## Ta5Ge3 (I4/mcm)
BEEF-vdW results
formation energy from the elements: -0.33 eV atom⁻¹

## Nb3Ir (Pm-3n)
r²SCAN+D4 results
formation energy from the elements: -0.49 eV atom⁻¹

## Fe3Al2Si3O12 (Ia-3d)
vdW-DF3-opt2 results
formation energy from the elements: -2.40 eV atom⁻¹
experiment: formation enthalpy = -5265.5 kJ/mol (almandine, 298.15 K)

## PtS (P42/mmc), with r2SCAN cell and atomic positions
RPA results
formation energy from the elements: -0.43 eV atom⁻¹
experiment: formation enthalpy = -81.6 kJ/mol (cooperite)

## chalcopyrite CdGeP2 (I-42d)
rev-vdW-DF2 results
formation energy from the elements: -0.10 eV atom⁻¹
experiment: formation enthalpy = -97.2 kJ/mol

## cotunnite-type BaBr2
BEEF-vdW, with its ensemble's spread results
formation energy from the elements: -2.33 eV atom⁻¹
experiment: formation enthalpy = -757.3 kJ/mol (298 K)

## KCN (Pmmn)
r2SCAN results
formation energy from the elements: -0.38 eV atom⁻¹
experiment: KCN (Fm-3m): formation enthalpy = -26.9 kcal/mol, or -0.3888 eV/atom (298 K)

## YNiAl (P-62m), on the r2SCAN structure
RPA results
formation energy from the elements: -0.62 eV atom⁻¹

## diopside (CaMgSi2O6)
optB86b-vdW results
formation energy from the elements: -3.10 eV atom⁻¹
experiment: formation enthalpy = -3206.2 kJ/mol, or -3.323 eV/atom (diopside, 298 K)

## Na2CdGe2Se6 (Cc)
OFR2 results
formation energy from the elements: -0.63 eV atom⁻¹

## Pd2Al (Pnma)
revPBE+D3 results
formation energy from the elements: -0.85 eV atom⁻¹

## K3Nb2AsSe11 (Cc)
HSEsol results
formation energy from the elements: -0.83 eV atom⁻¹